r²SCAN with HSE06 band edges predicts that an interstitial As atom in InAlP₂ [No. 115] (growth conditions chosen to minimise the dopant's formation energy, As chemical potential -0.02 eV referenced to the element) (remark: a lower state may be missing; not checked against measurements) has a formation energy at the VBM for charge state +2 of 2.22 eV, a formation energy at the VBM for charge state +1 of 2.23 eV, a formation energy at the VBM for charge state 0 of 3.31 eV, a formation energy at the VBM for charge state -1 of 4.89 eV and a formation energy with the Fermi level at midgap of 3.31 eV.

rev-vdW-DF2 predicts that BH₃ on the hfac-covered Ru(0001) surface (1.3 hfac nm⁻²) (1.59 nm² cell, hfac: hexafluoroacetylacetonate) (remark: this method missed its lab check on clean surfaces) has a surface binding energy of the adsorbate, Eb (negative if bound) of -3.06 eV.

binary-encounter-Bethe (BEB) theory on G0W0 levels//ωB97X-D3(BJ) gives gaseous SnI (name: tin monoiodide) (remark: not checked against measurements) a k_ion (Maxwellian electrons, kBT = 2 eV) of 1.4e-15 m³/s, a k_ion (Maxwellian electrons, kBT = 3 eV) of 7.3e-15 m³/s, a k_ion (Maxwellian electrons, kBT = 5 eV) of 3.2e-14 m³/s and a k_ion (Maxwellian electrons, kBT = 10 eV) of 1.2e-13 m³/s.

PBEsol predicts that the band of the umbrella of GeH3 bonded to Si (2 modes per cell) at the reacting site after the step Ge2H6(g) → GeH3* + GeH3* (at two neighbouring top atoms (bare Si and bare Si)) on Si(111) covered with hydrogen except at the reacting site (computational cell 1.2 nm² in area) (remark: the product may have lower forms) has a mean harmonic wavenumber weighted by IR intensity of 742 cm^-1.

harmonic transition-state theory on rev-vdW-DF2 predicts that the reaction CH2CHCHCH* → CH2CHCCH* + H* on Ir(100) (remark: this method missed its lab check on barriers) has a 200 °C forward rate constant, log10(k/s⁻¹) of 10.6, a 300 °C forward rate constant, log10(k/s⁻¹) of 11.0, a 400 °C forward rate constant, log10(k/s⁻¹) of 11.3 and a log₁₀(k_−1/s⁻¹), reverse step, per site with θ = 1 for each reacting adsorbate, T = 300 °C of 6.6.

DD-r²SCAN + one-dimensional multiphonon theory with HSE06 coupling gives C incorporated on the O sublattice in HfZrO₄ [No. 7] (on the O sublattice with 2 Hf and 2 Zr neighbours, average bond length 2.19 Å, total magnetization 1 μB for q = +5 and 0 μB for q = +4) (remark: it has rearranged away from the named sites; one charge is never the lowest (negative U); an unsure charge correction; a lower structure may be missing; the host also self-traps holes; the repulsion is overstated; such values missed their lab check badly, and real capture can be far faster) a direct NMP hole capture cross section, 300 K, charge state +4 of 2.3e-21 cm².

r²SCAN+rVV10 with HSE06 band edges gives Te on Se's site in rock-salt PbSe [Fm-3m] (remark: this method missed its lab check) an only stable charge state q of 0.00 e.

rev-vdW-DF2 on r²SCAN+rVV10 geometries gives one H2O molecule in ZrSiO₄ in the amorphous state (at one cell's bottleneck, in a ring of 4 Zr, 3 Si and 7 O atoms, centred 1.6 Å from the nearest atom of the undisturbed glass, closest contact H to O 1.71 Å) (remark: not checked against measurements; a learned potential made the glass; for the intact gas, which may also react with the glass) an overall permeation barrier along the optimal minimum-energy path (MEP) through the glass, referenced to the isolated gas species of 0.63 eV and a migration energy Em (deepest site to the peak of the lowest-barrier path across the glass) of 1.76 eV.